DFT results

crystal & symmetry & system & method & median mean free path Λ of thermal energy carriers [nm] & median group speed of heat-conducting phonon modes [km s⁻¹] & median phonon lifetime (heat-carrying modes) [ps] \\
\hline
FeSO$_{3}$ & R$\bar{3}$, rhombohedral & calculated at 300 K & r2SCAN+U & 21 & 2.9 & 5.8 \\
BaCa$_{2}$O$_{3}$ & P$\bar{3}$m1, trigonal & calculated at 300 K & r2SCAN & 9.5 & 2.9 & 4.8 \\
ordered CuIn$_{0.75}$Al$_{0.25}$Se$_{2}$ & P1, triclinic & calculated at 300 K & r2SCAN & 270 & 2.2 & 100 \\
Pd$_{2}$SnO$_{6}$ & C2/m, monoclinic & calculated at 300 K & r2SCAN+rVV10 & 77 & 4.2 & 16 \\
Cl1 Ho1 Mo1 O4 & C2/m & T/K = 300 & r2SCAN & 13 & 2.6 & 4.5 \\
CuScZrS$_{4}$ & Imma, orthorhombic & calculated at 600 K & r2SCAN & 51 & 2.9 & 13 \\
ordered Cd$_{0.5}$Zn$_{0.5}$Te$_{0.5}$Se$_{0.5}$ & R3m, rhombohedral & calculated at 300 K & r2SCAN+rVV10 & 100 & 1.9 & 53 \\
Ba$_{3}$Cu$_{3}$Sc$_{4}$O$_{12}$ & I4/mcm, tetragonal & calculated at 300 K & r2SCAN & 23 & 2.6 & 9.7 \\
Ca$_{2}$PtGaO$_{6}$ & P2$_{1}$/c, monoclinic & calculated at 300 K & r2SCAN & 38 & 3.3 & 10 \\
TiCr$_{2}$ & Fd$\bar{3}$m, cubic & calculated at 300 K & r2SCAN & 100 & 3.6 & 26 \\
FeScTeO$_{6}$ & P4$_{2}$nm, tetragonal & calculated at 600 K & r2SCAN+U & 26 & 3.9 & 5.4 \\
Cu$_{2}$CdSiS$_{4}$ & I$\bar{4}$2m, tetragonal & calculated at 300 K & r2SCAN & 130 & 2.6 & 46 \\
SrCuScSe$_{2}$S & Cmcm, orthorhombic & calculated at 300 K & r2SCAN & 20 & 2.3 & 8.8 \\
RbZn(HSeO$_{3}$)$_{2}$Cl & P2/c, monoclinic & calculated at 300 K & r2SCAN & 12 & 1.7 & 5.9 \\
MgMn$_{5}$O$_{8}$ & I$\bar{4}$m2, tetragonal & calculated at 300 K & r2SCAN+U & 75 & 3.5 & 18 \\
monoclinic NdAl₃B₄O₁₂ & C2/c & at 300 K & r2SCAN & 20 & 3.1 & 7.2 \\